First-principles data

## rocksalt CaSe
rSCAN results
hole effective mass m_h* harmonically averaged over directions: 0.427 m_e

## CuAu-ordered GaAlAs2 [P-4m2, no. 115], +0.8% uniaxial strain along [001]
AM05 results
hole effective mass m_h* harmonically averaged over directions: 0.151 m_e
elastic strain energy: 0.317 meV per atom
tension-positive uniaxial stress: 0.613 GPa